{"formula": "amorphous In-Ga-O with In:Ga = 1:1", "case": "In atom (bonded to 5 O at 2.00 to 2.34 Å), quenched sample no. 6, free of defects", "xc": "HSE06 on r2SCAN geometries", "remark": "such values missed their lab check, which had only other elements; a learned potential made the glass", "¹¹⁵In quadrupolar coupling constant C_Q [MHz]": -318}
{"formula": "amorphous In-Zn-O with In:Zn = 1:1", "case": "In atom (bonded to 5 O; 3.67 Å from the defect) at an O vacancy with one H 3.6 Å away (charge -1; as H on metal; the missing O was bonded to 1 In and 3 Zn; the metals nearest to the vacant site are In at 2.0 Å, Zn at 2.1 Å, In at 2.4 Å, In at 2.6 Å and Zn at 3.1 Å)", "xc": "DFT-r2SCAN", "remark": "such values missed their lab check, which had only other elements; a learned potential made the glass; it may ionize in a larger cell; metals trap two of the electrons, and in HSE06 such forms are almost never as stable as charge +1", "¹¹⁵In quadrupolar coupling constant C_Q [MHz]": -172, "asymmetry parameter η of the electric field gradient tensor": 0.34}
{"formula": "amorphous In-Ga oxide (In:Ga = 1:2)", "case": "In atom (bonded to 5 O; 3.84 Å from the defect) at an O vacancy holding one H (charge -1; as H on metal; the missing O was bonded to 3 In and 1 Ga; nearest metals Ga at 1.8 Å, In at 2.2 Å, In at 2.4 Å, In at 2.7 Å and Ga at 2.8 Å)", "xc": "DFT-r2SCAN", "remark": "such values missed their lab check, which had only other elements; a learned potential made the glass; metals trap two of the electrons, and in HSE06 such forms are almost never as stable as charge +1; includes a lasting rearrangement of the glass; the sign means little, as η is near 1", "¹¹⁵In quadrupolar coupling constant C_Q [MHz]": 143, "asymmetry parameter η of the electric field gradient tensor": 0.97}
{"formula": "amorphous In-Ga-Zn oxide (In:Ga:Zn = 2:1:1)", "case": "In atom (bonded to 4 O; 3.46 Å from the defect) at an O vacancy (charge 0; the missing O was bonded to 3 In and 1 Zn; nearest metals Zn at 1.5 Å, In at 2.1 Å, In at 2.1 Å, In at 2.6 Å and In at 3.5 Å)", "xc": "LAK on r2SCAN geometries", "remark": "such values missed their lab check, which had only other elements; a learned potential made the glass; it may ionize in a larger cell", "¹¹⁵In quadrupolar coupling constant C_Q [MHz]": -282}